Simulation summary

formula & symmetry & system & theory & remark & result \\
\hline
Sb2GaAs3 & P3m1 & - & GGA-PBEsol & - & N(E) within ~0.2 eV of E_F 0.227 states/eV per atom \\
Pd2Ni2GeSi3 & #6 & (001) in-plane biaxial strain of +1.5% & rSCAN & - & N(E) within ~0.2 eV of E_F 0.268 states/eV per atom \\
α-hafnium & - & - & LDA+SOC & - & N(E) within ~0.2 eV of E_F 0.869 states/eV per atom \\
FeRhPdSn & #216 & P = 15 GPa & LAK & - & N(E) within ~0.2 eV of E_F 0.642 states/eV per atom; average v_F 3.865 10⁵ m/s; electron spin polarization in an energy window around E_F -39.04 %; maximum site-projected spin moment 3.255 Bohr magnetons \\
Sr2CuO2I2 & - & sheet, under an in-plane biaxial strain of +1% & GGA-PBE & doubtful & N(E) within ~0.2 eV of E_F 0.152 states/eV per atom; average in-plane stress (tensile positive) 1.323 N/m \\
LaIrGe & #109 & - & r2SCAN meta-GGA & - & N(E) within ~0.2 eV of E_F 0.431 states/eV per atom \\
L12 ScPt3 & #221 & fixed TiPt3 cell & DFT-LDA & - & N(E) within ~0.2 eV of E_F 0.669 states/eV per atom; average v_F 3.962 10⁵ m/s \\
ordered Hf0.4Zr0.6N & #166 & uniaxial [010] strain of -0.5% & r2SCAN meta-GGA & - & N(E) within ~0.2 eV of E_F 0.312 states/eV per atom; strain-induced change in total energy 0.382 meV/atom; uniaxial stress (+ tensile, − compressive) -1.914 GPa \\
PtNiGeSi & #6 & (001) in-plane biaxial strain of -1.2% & AM05 & - & N(E) within ~0.2 eV of E_F 0.375 states/eV per atom \\
ordered PtGe0.25Si0.75 & #160 & - & TPSS & - & N(E) within ~0.2 eV of E_F 0.220 states/eV per atom \\
InBSb2 & #160 & - & optB88-vdW & - & N(E) within ~0.2 eV of E_F 0.193 states/eV per atom; Hill-averaged shear modulus G_H 21.81 GPa; Hill Young's modulus E_H 56.84 GPa; C11 68.14 GPa; C12 33.09 GPa; C13 32.44 GPa \\
FeMn3Zn4 & #123 & (001) in-plane biaxial strain of +1% & GGA-PBE & - & N(E) within ~0.2 eV of E_F 0.618 states/eV per atom; electron spin polarization in an energy window around E_F -38.32 %; maximum site-projected spin moment 2.856 Bohr magnetons \\
TaNbTe2Se2 & - & sheet & GGA-PBEsol & - & N(E) within ~0.2 eV of E_F 0.915 states/eV per atom \\
cubic titanium carbide & - & P = 2.5 GPa & GGA-PBE & - & N(E) within ~0.2 eV of E_F 0.146 states/eV per atom \\
Pt3SSe5 & #156 & uniaxial [11-20] strain of -1.5% & PBE+D3(BJ) & - & N(E) within ~0.2 eV of E_F 0.213 states/eV per atom; strain-induced change in total energy 1.904 meV/atom; uniaxial stress (+ tensile, − compressive) -2.047 GPa \\
PbGeNAs & #156 & - & r2SCAN meta-GGA & - & N(E) within ~0.2 eV of E_F 0.313 states/eV per atom \\